Simulation summary

PBEsol ΔSCF on r2SCAN+rVV10 geometries run on AlN(0001) surface with 3/4 of the topmost Al atoms terminated by NH2 and the remaining 1/4 by NH3, surface Al atom (bonded to 3 N, and to Cl of the adsorbate; 2.0 Å below the adsorbate-free surface's top heavy atom) beside reacted SiCl4 (split into Cl3H2NSi (with NH2 from the slab, with no bond to the surface) and Cl (on Al)), areal coverage of 1.00 per square nanometer (remark: its lab check passed, but had no case like this; the slab has an unscreened polarization field; the slab's own field lowers the top's lines by roughly 0.55 eV against the substrate's; its calibration, in a metal, may not carry over; other products may be lower) finished: Al 2p3/2 binding energy (referenced to the vacuum level of the adsorbate-free surface, calibrated to one measured line) = 77.37 eV
r2SCAN ΔSCF on r2SCAN+rVV10 geometries run on amorphous Al2O3 surface at a coverage of 7.2 OH per nm², surface Al atom (bonded to 4 O; 3.1 Å below the adsorbate-free surface's top heavy atom) beside reacted Mo(NMe2)4 (turned into C8H25MoN4 (with H from the slab, on O)), areal coverage of 0.90 per square nanometer (remark: its lab check passed, but had no case like this; one small patch, and a learned potential made the glass; the surface is metastable, as it has a lower form; its calibration, in a metal, may not carry over; other products may be lower) finished: Al 2p3/2 binding energy (referenced to the vacuum level of the adsorbate-free surface, calibrated to one measured line) = 79.45 eV
RPBE ΔSCF on r2SCAN+rVV10 geometries run on RuAl(110) (clean surface), surface Al atom (bonded to 6 Ru and 4 Al, and to Cl of the adsorbate; 0.1 Å below the adsorbate-free surface's top heavy atom) beside reacted TaCl5 (split into Cl4Ta (on Al and Ru) and Cl (on Al and Ru)), areal coverage of 1.00 per square nanometer (remark: its lab check passed, but had no case like this; its calibration, in a metal, may not carry over; other products may be lower) finished: Al 2p3/2 BE (vs. EF, one-point calibration to experiment) = 72.43 eV
r2SCAN ΔSCF on r2SCAN+rVV10 geometries run on NiAl(110) (clean surface), surface Al atom (bonded to 6 Ni and 4 Al, and to Co of the adsorbate; level with the adsorbate-free surface's top heavy atom) beside intact adsorbed Co(CO)3(NO), areal coverage of 1.08 per square nanometer (remark: its lab check passed, but had no case like this; its calibration, in a metal, may not carry over) finished: Al 2p3/2 BE (vs. EF, one-point calibration to experiment) = 72.38 eV
RPBE ΔSCF on r2SCAN+rVV10 geometries run on pristine Al(111), surface Al atom (bonded to 9 Al, and to Mo of the adsorbate; 0.1 Å below the adsorbate-free surface's top heavy atom) beside the adsorbed product of the step MoO2Cl2 → MoO2Cl* + Cl*, areal coverage of 0.91 per square nanometer (remark: its lab check passed, but had no case like this; not fully relaxed in its magnetic state; the product may have lower forms) finished: Al 2p3/2 BE (vs. EF, one-point calibration to experiment) = 72.37 eV, ΔEB(Al 2p3/2) relative to the substrate line = -0.27 eV
PBEsol ΔSCF on r2SCAN+rVV10 geometries run on α-cristobalite SiO2(101) with 4.9 single silanols per nm², Al atom (in AlCl2; bonded to 2 Cl, and to 2 O of the surface) of the adsorbed product of the step O-H* + AlCl3 → O-AlCl2* + HCl, coverage 0.61 per nm² (remark: its lab check passed, but had no case like this; its calibration, in a metal, may not carry over; the product may have lower forms) finished: Al 2p3/2 binding energy (referenced to the vacuum level of the adsorbate-free surface, calibrated to one measured line) = 80.77 eV
RPBE ΔSCF on r2SCAN+rVV10 geometries run on O-terminated TiN(111) (1 ML of O on the sites of the next N layer, with H on one third of the O atoms), Al atom (in C5H14AlO; bonded to O and 2 C, and to O of the surface) of reacted AlMe2(OiPr) (turned into C5H14AlO (with H from the slab, on O)), areal coverage of 1.08 per square nanometer (remark: its lab check passed, but had no case like this; an idealized termination; its calibration, in a metal, may not carry over; other products may be lower; the hole is probably overscreened in this small cell) finished: Al 2p3/2 BE (vs. EF, one-point calibration to experiment) = 74.07 eV
RPBE ΔSCF on r2SCAN+rVV10 geometries run on bare Ru(0001), Al atom (in CH3Al; bonded to C, and to 3 Ru of the surface) of reacted AlMe2Cl (split into CH3Al (on Ru), CH3 (on Ru) and Cl (on Ru)), coverage 0.99 per nm² (remark: its lab check passed, but had no case like this; its calibration, in a metal, may not carry over; other products may be lower) finished: Al 2p3/2 BE (vs. EF, one-point calibration to experiment) = 72.24 eV
PBEsol ΔSCF on r2SCAN+rVV10 geometries run on gaseous tris(acetylacetonato)aluminium (Al(acac)3), Al atom (bonded to 6 O), free gas-phase molecule (remark: its lab check passed, but lacked some of these elements; its calibration, in a metal, may not carry over) finished: Al 2p3/2 BE (vs. E_vac, one-point calibration to experiment) = 78.96 eV